Computed values

calcium carbide (CaC2) (P42/mnm, no. 136)
functional: HSE06
remark: doubtful: it includes the strain energy of another functional's geometry
enthalpy of formation: -0.01 eV atom⁻¹
observed: CaC2 (C11, I4/mmm): formation enthalpy -59.8 kJ/mol (298 K)

CaLa3Al8 (P3m1, no. 156)
functional: LDA
remark: doubtful: it includes the strain energy of another functional's geometry
enthalpy of formation: -0.44 eV atom⁻¹

KClF (I4/mmm)
functional: BLYP
enthalpy of formation: -1.91 eV atom⁻¹

CrNi4 (I4/m, no. 87)
functional: r2SCAN+rVV10
enthalpy of formation: 0.09 eV atom⁻¹

KLiCdO2 (P3m1)
functional: MACE-MPA-0 (machine-learned potential)
enthalpy of formation: -1.41 eV atom⁻¹

Ti2Rh2Co3Ni (Fmmm)
functional: MACE-MPA-0 (machine-learned potential)
enthalpy of formation: -0.42 eV atom⁻¹

KAgMgSeS (P-1, no. 2)
functional: PBEsol
enthalpy of formation: -0.93 eV atom⁻¹

Rb2HgGeSe4 (I-42m, no. 121)
functional: PBEsol
enthalpy of formation: -0.69 eV atom⁻¹

PdAgNiSn2 (P3m1, no. 156)
functional: r²SCAN
enthalpy of formation: -0.18 eV atom⁻¹

Ti2Te (I4/mmm, no. 139)
functional: PBEsol
enthalpy of formation: -0.49 eV atom⁻¹

NiTaO4 (I-4m2, no. 119)
functional: HSE06
remark: doubtful: a missing or small moment may come from starting with too little spin, or none
enthalpy of formation: -1.92 eV atom⁻¹

Hf4AuGa (I422, no. 97)
functional: r²SCAN
enthalpy of formation: -0.38 eV atom⁻¹

ScTa2Ga4 (I4/mmm, no. 139)
functional: LDA
remark: doubtful: it includes the strain energy of another functional's geometry
enthalpy of formation: -0.40 eV atom⁻¹

Sr2CaSnTe4 (P2/m)
functional: PBEsol
enthalpy of formation: -1.33 eV atom⁻¹

Rb2HgSnTe4 (I-42m, no. 121)
functional: PBEsol
enthalpy of formation: -0.39 eV atom⁻¹

Li2CuRh3S6 (R-3, no. 148)
functional: WC
enthalpy of formation: -0.68 eV atom⁻¹

K2SrO2 (P-3m1, no. 164)
functional: mBEEF
remark: doubtful: it relaxed to a cell whose proportions differ from the given one's by over 8%
enthalpy of formation: -1.80 eV atom⁻¹

ordered Hf1.5Zr0.5NbN3 (P-6m2, no. 187)
functional: SCAN
remark: doubtful: it includes the strain energy of another functional's geometry
enthalpy of formation: -1.66 eV atom⁻¹

GaAl3N3Sb (P3m1, no. 156)
functional: rVV10
enthalpy of formation: -0.96 eV atom⁻¹

V4Se3S5 (Cm)
functional: r2SCAN+D3(BJ)-ATM
enthalpy of formation: -1.00 eV atom⁻¹

Bi4P2S3 (P-3m1, no. 164)
functional: r2SCAN+rVV10
enthalpy of formation: -0.21 eV atom⁻¹

TiMoNiAl (F-43m, no. 216)
functional: r²SCAN
enthalpy of formation: -0.23 eV atom⁻¹

Hf2ZrMoC4 (Pmmm, no. 47)
functional: r²SCAN
enthalpy of formation: -0.81 eV atom⁻¹

AsTeS2 (P1, no. 1)
functional: HSE06+D3(BJ)
enthalpy of formation: -0.10 eV atom⁻¹

ordered In0.5Ga0.5SeI (Cm, no. 8)
functional: r2SCAN+D3(BJ)
enthalpy of formation: -0.75 eV atom⁻¹

InAl2B2N5 (Imm2, no. 44)
functional: PET-OMat-S (machine-learned potential)
enthalpy of formation: -0.74 eV atom⁻¹

ordered Mg1.5Zn0.5GeO4 (P-3m1, no. 164)
functional: r2SCAN+rVV10
enthalpy of formation: -2.32 eV atom⁻¹

ZnAlAsSe (R3m)
functional: PBEsol+D3(BJ)
enthalpy of formation: -0.48 eV atom⁻¹

KCaBN2 (I-4m2)
functional: HSE06
enthalpy of formation: -0.74 eV atom⁻¹

Mg2PH (R-3m, no. 166)
functional: HSE06
enthalpy of formation: -0.28 eV atom⁻¹

CaPdAu6 (I4/mmm)
functional: LDA
remark: doubtful: it includes the strain energy of another functional's geometry
enthalpy of formation: -0.30 eV atom⁻¹

Rh2NiSb (I4/mmm, no. 139)
functional: RPA@PBEsol
remark: doubtful: it includes the strain energy of another functional's geometry
enthalpy of formation: -0.28 eV atom⁻¹